Computed values

Crystal; Symmetry; Theory; Formation energy from the elements [eV/atom]
Ga₅AlN₃As₃; P3m1, #156; BEEF-vdW; -0.12